Compound	Space group	System	Theory	Remark	Result
OH-terminated amorphous InGaZnO$_{4}$ (6.9 OH nm⁻²)	-	reaction O-SiH(NMe2)2* + H2O → O-SiH(NMe2)(OH)* + HNMe2 (co-reactant's ligand exchange; following O-H* + SiH(NMe2)3 → O-SiH(NMe2)2* + HNMe2; the grafted Si is bonded to one O of the surface), 1.16 nm² cell	transition-state theory on rev-vdW-DF2//r2SCAN+rVV10	r2SCAN+rVV10 missed its lab check on barriers; a higher saddle may lie on the way; one patch of a glass that a learned potential made	decadic logarithm of the unimolecular rate constant (s⁻¹) for reaction of the adsorbed complex at 300 °C 5.8; decadic logarithm of the unimolecular rate constant (s⁻¹) for reaction of the adsorbed complex at 400 °C 6.8
bare (010) surface of NiSi (space group Pnma, b < a and b < c)	-	F atom (bonded to Si of the surface) of reacted TaF5 (split into F4Ta (on Si) and F (on Si)), coverage 0.89 per nm²	PBEsol ΔSCF on r2SCAN+rVV10 geometries	not checked against measurements; the thin slab distorts; the surface is metastable, as it has a lower form; other products may be lower	ΔE$_{B}$(F 1s) + Φ(adsorbate-free surface), relative to the average over 5 F bonded to Ta in gaseous TaF$_{5}$ -3.23 eV
vapor-phase ligand metathesis of SnHCl with BH$_{3}$ giving SnH$_{2}$ and BH$_{2}$Cl	-	-	ωB97X-D3(BJ)	-	Sn–Cl interatomic distance for the bond that reacts in the first reactant 2.36 Å; Mayer bond order of the first reactant's reacting tin–chlorine bond 0.99; Sn partial charge in the first reactant (Hirshfeld scheme) 0.39 e; separation between the B and H atoms of the second reactant's reacting bond 1.20 Å; Mayer bond order of the second reactant's reacting boron–hydrogen bond 0.98; charge on the boron centre in the second reactant by Hirshfeld partitioning 0.18 e
WC	P$\bar{6}$m2	freestanding 0.71 nm thick membrane with (0001) surface orientation, made, 5 atomic layers, both faces W-terminated, with 6.8 H atoms/nm² adsorbed in an ordered layer on the top face	DFT-r2SCAN	this method missed its lab check on elements' work functions	average work function of the top and bottom surfaces 4.66 eV
Ta2Si	I4/mcm	free-standing 0.29 nm thick (110) film, 3 atomic layers, both faces Ta-terminated and cut 0.75 Å above the next Si layer, 300 K, current along [001]	PBEsol + non-self-consistent spin-orbit coupling on rescaled r2SCAN geometries	not checked against measurements; the relaxation wasn't fully converged; functionals differ widely on its moments	ballistic conductance per unit width 4.10 G₀/nm; ballistic conductance per unit area 1.10 ×10¹⁵ S/m²; area-normalized ballistic conductance relative to bulk 3.38; σ/σ$_{bulk}$ (same constant τ) 3.06
intermediate of the gas-phase ligand exchange Ta(N(CH3)2)5 + BH3 → TaH(N(CH3)2)4 + BH2N(CH3)2	-	singlet, with both the old and the new bonds	r2SCAN-D4//ωB97X-D3(BJ)	not checked against measurements	298 K enthalpy referenced to the isolated reactants -174.7 kJ mol⁻¹
HfSi$_{2}$	Cmcm	freestanding 1.7 nm thick membrane with (010) surface orientation, made, 11 atomic layers, both faces Si-terminated and cut 2.10 Å above the next Hf layer	RPBE on rescaled r2SCAN geometries	this method missed its lab check on elements' work functions	work function Φ 5.15 eV
surface step CH$_{3}$OH* → CH$_{3}$* + OH* on Ir (111) precovered by 1.9 (Cp) per nm²	-	1.61 nm² cell	RPBE//rev-vdW-DF2	the layer has a lower arrangement that the search missed	activation energy (E$_{a}$) relative to the adsorbed reactant state 2.19 eV; reverse reaction barrier with respect to separately adsorbed products 1.95 eV; transition-state energy relative to the gas-phase reactant 2.17 eV
adlayer of CH$_{3}$O on the Al-terminated (100) surface of NiAl	-	1.0 nm² cell	r2SCAN+rVV10//rev-vdW-DF2	not checked against measurements	adsorbate formation energy, averaged over all adsorbates at 10.0/nm², with respect to CH$_{4}$(g), H$_{2}$O(g) and H$_{2}$(g) -0.43 eV; adsorbate formation energy, averaged over all adsorbates at 11.0/nm², with respect to CH$_{4}$(g), H$_{2}$O(g) and H$_{2}$(g) -0.24 eV; adsorbate formation energy, averaged over all adsorbates at 12.1/nm², with respect to CH$_{4}$(g), H$_{2}$O(g) and H$_{2}$(g) -0.06 eV
Si dangling bond (backed by two O and one Si) with added S near the interface of SiO2 on Si0.75Ge0.25(110) strained to Si	-	1.4 Å into the amorphous SiO2 from interface 1	DFT-HSE06	one site in one model; the passivant also bonds to other atoms	net spin magnetic moment in charge state +1 0.00 μB; closest-neighbor bond length of the S atom, to Si, charge state +1 2.178 Å; q$_{IAO}$(S), charge state +1 -0.24 e
(0001) surface of β-Si$_{3}$N$_{4}$ bearing 6.0 NH$_{2}$ and 6.0 NH per square nanometer	-	band of the scissor of NH2 bonded to Hf and Si (3 modes per cell) at the reacting site before the step N-H* + N-HfCl3* → (N)2HfCl2* + HCl (earlier: HfCl4 binds at N-H and loses Cl as HCl), 1.5 nm² cell	rev-vdW-DF2	such values missed their lab check in r2SCAN+rVV10	mean harmonic wavenumber weighted by IR intensity 1518 cm^-1
bare, unpassivated ($\bar{1}$11) surface of the monoclinic polymorph of HfO$_{2}$	-	Si atom (bonded to O and 3 C) of intact adsorbed SiMe3(OMe), coverage 0.76 per nm²	r2SCAN+rVV10	-	Si–O bond length 1.70 Å; d$_{min}$(Si–C) 1.85 Å; maximum Si–C bond length 1.86 Å; z − z(top heavy atom of the adsorbate-free surface) 2.4 Å